Calculated properties

Calculations on LaCrC2 (space group Amm2) (at 4 GPa) with GGA-PBEsol yield a net moment of 0.3 μB per atom.

With GGA-PBEsol, we obtain for B₂Fe₂Pd (space group P4/mbm) (remark: without LO-TO splitting) a top optical phonon of 681 cm⁻¹.

With r2SCAN meta-GGA, we obtain for Co₈NbTiW₂ (space group P3m1) a density of 10.87 g/cm³, a mean distance to the nearest neighbour of 2.463 Å, a lattice constant a of 4.736 Å, a lattice constant c of 7.707 Å and a mean distance from the Nb site to its 16 nearest neighbours of 2.812 Å.

Calculations on BaO₆Sn₄Sr (space group Amm2) with HSE06 hybrid DFT yield a calculated smallest direct gap of 1.361 eV and a hole mass (harmonic mean over directions) of 0.305 m_e.

With PET-MAD-S 1.6+D3(BJ) (machine-learned potential), we obtain for Ba₂Cu₂La₂S₃Se₃ (space group Pm) (+1.5% biaxial strain in the (001) plane) a volume of 28 Å³ per atom.

Calculations on Al₂Pt (space group I4/mmm) with mTASK yield a density of states within about 0.2 eV of the Fermi level of 0.202 states/eV per atom and a mean Fermi velocity of 10.56 10⁵ m/s.

With SCAN, we obtain for AlHfNiPd (space group F4̄3m) a density of states within about 0.2 eV of the Fermi level of 0.603 states/eV per atom and a mean Fermi velocity of 4.571 10⁵ m/s.

With HSE06 hybrid DFT, we obtain for Ge₃Ru₂ (space group R3̄c) (+1% biaxial strain in the (10-10) plane) a calculated smallest direct gap of 1.062 eV, an energy relative to the unstrained cell of 2.896 meV/atom and a mean in-plane stress, positive in tension of 2.794 GPa. In experiments on unstrained Ge3Ru2 (high-temperature, P-4c2), the band gap is 0.34 eV (thermal gap).